Calculated properties

rev-vdW-DF2 predicts that TaHCp adsorbed on Si-terminated TaSi2(10-12) has a net QTAIM charge on the adsorbate of 0.44 e, a Δφ on adsorption at 1.53 nm² per adsorbate of -0.76 eV and a highest unscaled harmonic adsorbate frequency ω$_{max}$ of 3161 cm⁻¹.
r2SCAN on r2SCAN+rVV10 geometries gives a surface O atom (bonded to O and 3 Hf; 2.2 Å below the adsorbate-free surface's top heavy atom) beside reacted F2 (split into 2 × F (on Hf)) on bare monoclinic HfO2(-111) (coverage 0.76 per nm²) (remark: other products may be lower; less sure, as electrons probably drifted into a level that the hole pulls down) a QTAIM charge of O in the presence of the core hole, including the hole's charge of -0.46 e.
DFT-r2SCAN gives iridium at an interstitial site (Ir$_{i}$) in wurtzite GaN (charge state +1) (remark: such values missed their lab check, which had only other elements) an average change in gallium 2p binding energy from its perfect-crystal value for 2 atoms 2.3 Å from the defect center (initial-state approximation) of 0.95 eV, an initial-state chemical shift of the gallium 2p binding energy for one atom 2.6 Å from the centre of the defect, referenced to the perfect lattice of 0.31 eV, an initial-state chemical shift of the gallium 2p binding energy for one atom 2.7 Å from the centre of the defect, referenced to the perfect lattice of 0.63 eV, an average change in gallium 2p binding energy from its perfect-crystal value for 2 atoms 2.8 Å from the defect center (initial-state approximation) of 0.38 eV and an initial-state chemical shift of the gallium 2p binding energy for one atom 3.4 Å from the centre of the defect, referenced to the perfect lattice of 0.25 eV.
DFT-r2SCAN predicts that Rh [Fm-3m] (in uniaxial strain normal to (111), lateral lattice held) (remark: run without spin, though a magnetic state lies lower at the highest stress) has a lowest normal-mode frequency of a small supercell at tensile strain ε = 9% (centre-of-mass translations omitted, negative for an unstable mode) of 0.94 THz.